{"compound": "amorphous InGaZnO4 with a low mass density of 5.24 g cm⁻³", "system": "Zn atom (bonded to 3 O; to 4 O without the defect; 3.32 Å from the defect) at interstitial H (charge -1; as a hydroxyl; nearest metals Ga at 2.5 Å, Ga at 2.7 Å, In at 2.7 Å, Ga at 3.3 Å and Zn at 3.3 Å)", "method": "LAK on r2SCAN geometries", "remark": "such values missed their lab check; a learned potential made the glass; metals trap two of the electrons, and in HSE06 such forms are almost never as stable as charge +1; includes a lasting rearrangement of the glass", "⁶⁷Zn quadrupolar coupling constant C_Q [MHz]": -19.6}
{"compound": "Mo(110), with half a layer of O in threefold hollows (2×1)", "system": "etch step *Mo + *OH + HF(g) → *Mo-F + H2O(g) (HF turning OH into H2O; once the site has reacted with 1 HF), 1.12 nm² cell", "method": "rev-vdW-DF2//r2SCAN+rVV10", "remark": "not checked against measurements; a better way to the gas may need less", "energy to desorb the gaseous product [eV]": 0.68}
{"compound": "Al", "space_group": "Fm-3m", "system": "in shear on (110) along [001], other stresses relaxed", "method": "r2SCAN", "remark": "past the first instability in r2SCAN", "shear-induced dilatation at 21% shear strain [%]": 4.6, "shear-induced dilatation at 24.5% shear strain [%]": 6.2, "shear-induced dilatation at 28% shear strain [%]": 8.0, "shear-induced dilatation at 31.5% shear strain [%]": 9.8, "shear-induced dilatation at 35% shear strain [%]": 11.9}
{"compound": "the aqueous cleavage of the Si-O bond of Si(OH)3-OGa(OH)2(H2O) (a cluster model of a silicate of Ga) by H3PO4", "system": "3 further explicit waters, etchant at 1 mol/L, associative path", "method": "PBE0-D3(BJ)/SMD//B3LYP-D4", "remark": "this method missed its lab check; includes the metal's uptake of water; the metal may hold too few waters; forms with a further bridge, which can be much lower, were left out", "G(reactant complex) − G(separated reactants) at 25 °C [kJ mol⁻¹]": -20.7, "Gibbs free energy of the first transition state (Si-O bond formation and 2 H transfers) relative to the separated reactants at 25 °C [kJ mol⁻¹]": 37.9, "Gibbs free energy of the intermediate (adduct) relative to the separated reactants at 25 °C [kJ mol⁻¹]": 24.4, "Gibbs energy ΔG of the post-reactive complex relative to the reactants at infinite separation (25 °C) [kJ mol⁻¹]": -17.0}
{"compound": "zinc-blende Ge0.5Si0.5", "space_group": "F-43m", "system": "cerium at the germanium position, with the pure elements as reservoirs", "method": "HSE06", "remark": "a hybrid suits this metal reservoir poorly; not checked against measurements", "midgap formation energy [eV]": 1.59, "favoured charge state with the Fermi energy at the middle of the band gap [e]": -1, "E_form at the VBM (q = -1) [eV]": 2.14}
{"compound": "diamond cubic elemental silicon", "space_group": "Fd-3m", "system": "substitutional nitrogen, charge +1, Td symmetry", "method": "r2SCAN", "average distance between the defect N and its 4 neighbouring Si atoms in a supercell of 64 lattice sites sampled at a single k-point [Å]": 2.044, "net integrated spin magnetization [Bohr magnetons]": 0}
{"compound": "gas-phase dissociation AlMe2(dmae) → AlMe(dmae) + CH3", "system": "dmae: 2-dimethylaminoethoxo", "method": "PBE0-D3(BJ)//ωB97X-D3(BJ)", "remark": "not checked against measurements", "D_0 [eV]": 3.54}
{"compound": "amorphous ternary oxide containing indium and zinc in a mole ratio of 5 to 1", "system": "O atom (bonded to 3 In and 1 Zn; to 3 In without the defect; 2.46 Å from the defect) at interstitial H (charge -1; as H on metal; nearest metals In at 2.0 Å, In at 2.0 Å, In at 2.7 Å, In at 3.1 Å and In at 3.2 Å)", "method": "LAK on r2SCAN geometries", "remark": "such values missed their lab check; a learned potential made the glass; usually not the lowest form at this charge; includes a lasting rearrangement of the glass", "¹⁷O QCC (C_Q) [MHz]": -2.38}
{"compound": "gas-phase DI channel e⁻ + AsBr2 → 2e⁻ + AsBr⁺ + Br", "method": "r2SCAN-D4//ωB97X-D3(BJ)", "remark": "not checked against measurements", "thermodynamic threshold (T = 0 K) [eV]": 11.53}
{"compound": "rutile TiO2 with 1 Ti replaced by Mg and 2 by Ta in a supercell of 16 formula units", "system": "lowest arrangement found, stress-free, space group Cm, the ideal rutile cell's axes a ≤ b, single domain at 0 K and fixed strain", "method": "PBEsol", "remark": "the same calculation in r2SCAN+rVV10 missed its lab check; the rutile cell can't hold a distortion that may lower it; functionals disagree on how polar it is; the cell is polar, so this may be a frozen ferroelectric's response; undoped rutile TiO2 comes out much too soft", "minimum eigenvalue of the total (electronic + ionic) dielectric tensor": 162, "intermediate principal static dielectric constant": 202, "static dielectric constant κ along the highest-permittivity principal axis": 238}
{"compound": "gas-phase dissociation Mo(O)Me → MoO + CH3", "method": "CCSD(T)//ωB97X-D3(BJ)", "remark": "not checked against measurements; some of this molecule's thresholds have a large triples correction", "D_0 [eV]": 2.86}
{"compound": "the reaction Nb(CH3NCH2)(N(CH3)2)* → Nb(N(CH3)2)* + CH3NCH2* on Si-terminated NbSi2(10-12)", "method": "harmonic transition-state theory on optB88-vdW//rev-vdW-DF2", "remark": "the same calculation in rev-vdW-DF2 missed its lab check on barriers; the saddle has no imaginary mode on a rigid slab", "log10 kf(200 °C) in s⁻¹": 1.5, "log10 kf(300 °C) in s⁻¹": 3.7, "log10 kf(400 °C) in s⁻¹": 5.2, "lg(k_rev/s⁻¹) at 300 °C, site-normalised, unit coverages": 4.2}
{"compound": "gaseous TiF2(NH2)", "system": "name: amidodifluorotitanium", "method": "ωB97X-D3(BJ)", "Ti–F interatomic distance (central atom to ligand) [Å]": 1.789, "Ti–N separation [Å]": 1.890, "angle subtended at Ti by two F atoms [°]": 125, "narrowest F–Ti–N angle [°]": 117, "max. bond angle F-Ti-N [°]": 118}
{"compound": "Mg/Ge co-substituted wurtzite AlN with cation-site fractions of 8.33% Mg and 8.33% Ge", "system": "stress-free, one quasi-random Al40Mg4Ge4N48 cell", "method": "HSE06", "remark": "this method missed its lab check", "calculated bandgap energy (counting any defect levels) [eV]": 4.43}
{"compound": "Al2Ti", "space_group": "Cmmm", "system": "stoichiometric crystal, with the a axis shorter than b", "method": "PBEsol + transition-state theory with r2SCAN vibrations", "remark": "the same calculation in r2SCAN missed its lab check on diffusion in compounds; a lower path may exist", "activation energy for net-transport (non-tracer) diffusion of Ti along the c axis at 300 °C [eV]": 4.06, "log₁₀(Dc / cm² s⁻¹) for net Ti transport at 100 °C (non-tracer)": -55.1, "log₁₀(Dc / cm² s⁻¹) for net Ti transport at 300 °C (non-tracer)": -35.9, "log₁₀(Dc / cm² s⁻¹) for net Ti transport at 400 °C (non-tracer)": -30.6}
{"compound": "gas-phase DEA reaction PbF4 + e⁻ → PbF3 + F⁻", "method": "PBE0-D3(BJ)//ωB97X-D3(BJ)", "remark": "not checked against measurements", "thermodynamic threshold (T = 0 K) [eV]": -0.35}